DFT results

freestanding Hf0.5Zr0.5O2 membrane with (110) faces and 8 cation layers, derived from the polar oIII polymorph (Pca2_1), polar axis along c, alternating Hf and Zr planes, 3 HCl adsorbed per 37 Å² surface cell on each side; r2SCAN+rVV10 (remark: not checked against measurements); ⟨d_bond⟩ in cation layer 1 from the surface (both faces averaged) 2.218 Å; ⟨d_bond⟩ in cation layer 2 from the surface (both faces averaged) 2.142 Å; ⟨d_bond⟩ in cation layer 3 from the surface (both faces averaged) 2.137 Å; ⟨d_bond⟩ in cation layer 4 from the surface (both faces averaged) 2.134 Å
slab model of the monoclinic HfO2 (010) surface (P21/c, free-standing, 4 cation layers), before adsorption; r2SCAN+rVV10 (remark: not checked against measurements; it may have no barrier to the lower form; only metastable); ⟨d_bond⟩ in cation layer 1 from the surface (both faces averaged) 2.043 Å; ⟨d_bond⟩ in cation layer 2 from the surface (both faces averaged) 2.111 Å
slab model of the monoclinic ZrO2 (100) surface (P21/c, free-standing, 6 cation layers), each face losing 1 O per 28 Å² and gaining 2 Cl for every O lost; r2SCAN+rVV10 (remark: not checked against measurements); ⟨d_bond⟩ in cation layer 1 from the surface (both faces averaged) 2.233 Å; ⟨d_bond⟩ in cation layer 2 from the surface (both faces averaged) 2.143 Å; ⟨d_bond⟩ in cation layer 3 from the surface (both faces averaged) 2.143 Å